First-principles data

reaction Rh(C2H4)2(acac)* → Rh(CH3C(O)CHC(CH2)O)(C2H4)2* + H* on Rh(211) precovered with 5.6 Al per nm², 1.78 nm² cell, acac: acetylacetonate | harmonic transition-state theory on optB88-vdW//rev-vdW-DF2 (remark: the same calculation in rev-vdW-DF2 missed its lab check on clean surfaces' barriers; it may split as it lands; may be too fast, as any rise to the separated fragments isn't counted) | log10 of the forward rate constant in s⁻¹ at 200 °C: 6.5 | log10 of the forward rate constant in s⁻¹ at 300 °C: 7.3 | log10 of the forward rate constant in s⁻¹ at 400 °C: 7.9
N2H4(ad) → NH2NH(ad) + H(ad) on Cp/Mo(321) (Cp precoverage 2.4 × 10¹⁴ cm⁻²), 1.67 nm² cell | harmonic transition-state theory on RPBE//rev-vdW-DF2 (remark: the layer has a lower arrangement that the search missed) | log10 of the forward rate constant in s⁻¹ at 200 °C: 9.5 | log10 of the forward rate constant in s⁻¹ at 300 °C: 10.1 | log10 of the forward rate constant in s⁻¹ at 400 °C: 10.5 | lg(k_rev/s⁻¹) at 300 °C, site-normalised, unit coverages: 2.6
the reaction CH3CH2I* → CH2CH2I* + H* on Ir(111) precovered with 7.8 Cl per nm², 1.03 nm² cell | harmonic transition-state theory on RPBE//rev-vdW-DF2 (remark: the barrier may be too high, as the path starts above the reactants' lowest state; the layer rearranges into a higher form than its reference, and a lower one may exist; the search may have missed a lower arrangement of the layer; the reactant is unbound in this method, so this means little) | log10 of the forward rate constant in s⁻¹ at 200 °C: 0.1 | log10 of the forward rate constant in s⁻¹ at 300 °C: 2.2 | log10 of the forward rate constant in s⁻¹ at 400 °C: 3.7